Simulation summary

Tl₂PbI₃Cl in Cm, No. 8 by HSE06 hybrid DFT (remark: doubtful: the cell and its end members may not have kept one structure) -> formation energy referenced to the C2/m phases of Tl₂PbI₄ and Tl₂PbCl₄ 1.684 meV per atom